First-principles data

With PET-OMat-S (machine-learned potential), we obtain for Y2MnSeS3 [R-3m] a bulk modulus of 61 GPa.
With PBEsol, we obtain for EuCu2Al [C2/m] a bulk modulus of 61 GPa.